First-principles data

formula & space group & case & method & remark & result & experiment \\
\hline
CoBaP₂O₇ & P-1, no. 2 & - & r²SCAN & - & net magnetic moment μ 0.3 μB per atom & - \\
VWSi2 & Pmmm & - & PBE & - & aggregate shear-wave velocity VS 3.152 km s⁻¹; elastic Debye temperature θD 438.1 K & - \\
SnCdCu₂Te₂S₂ & Fmm2, no. 42 & (001) in-plane biaxial strain of +3%, no out-of-plane cell relaxation & r²SCAN & - & calculated electronic band gap 0.0 eV & - \\
PbTi2HfO6 & R32 & - & PBE & - & density of states within about 0.2 eV of the Fermi energy 0.447 states/eV per atom; spin polarization around the Fermi energy 52.88 %; maximum spin magnetic moment on a single atom 0.674 μB & - \\
GeSi₃ & P-6m2, no. 187 & - & GW (G0W0@PBE) & - & calculated direct band gap 1.301 eV & - \\
K₁₀N₃Br & P-6m2, no. 187 & - & PW91 & without LO-TO splitting & highest optical phonon frequency at Γ 276 cm⁻¹ & - \\
PdNiAuAg & Cm & - & LDA & - & density of states within about 0.2 eV of the Fermi energy 1.005 states/eV per atom; average Fermi velocity 2.697 10⁵ m/s; spin polarization around the Fermi energy -51.78 %; maximum spin magnetic moment on a single atom 0.363 μB & - \\
fluorite magnesium fluoride & - & ε_[110] = -3%, uniaxial & GW (G0W0@PBE) & - & calculated direct band gap 10.64 eV & unstrained MgF2 (P42/mnm): band gap 12.2 eV \\
lithium sulfide & Fm-3m, no. 225 & lattice fixed to that of Li₂Se & PBEsol & - & lowest optical-branch frequency at the BZ center (negative for an imaginary mode) 249.8 cm⁻¹; ε∞ (isotropic average) 3.880; long-wavelength refractive index n∞ averaged over polarisation directions 1.970; birefringence (ne − no) 0.000 & - \\
Ge₃Si₇ & Imm2, no. 44 & under an applied pressure of 4 GPa & PBEsol & - & a-axis lattice constant 3.835 Å; length of lattice vector b 3.837 Å; c-axis lattice parameter 27.06 Å; theoretical density 3.457 g/cm^3; average nearest-neighbor distance 2.337 Å; shortest Si nearest-neighbour distance 2.325 Å & - \\
Al₂LuLaO₆ & I-42m, no. 121 & (001) biaxial strain, ε = +2% & r²SCAN & - & strain energy 8.418 meV/atom; mean in-plane stress σ∥ (positive = tensile) 6.233 GPa & - \\
epsilon-tantalum nitride & P-62m, no. 189 & ε_[0001] = +1.6%, uniaxial & PBEsol & - & a-axis lattice constant 5.166 Å; c-axis lattice parameter 2.943 Å; theoretical density 14.28 g/cm^3; average nearest-neighbor distance 2.079 Å; shortest Ta nearest-neighbour distance 2.036 Å; longest center-to-vertex distance in the Ta coordination polyhedron 2.166 Å & unstrained TaN (hexagonal, P-62m): density 14.1 g/cm³ (directly measured, not X-ray density); unstrained TaN (ε, hexagonal, P-62m): a = 5.191, c = 2.906 Å \\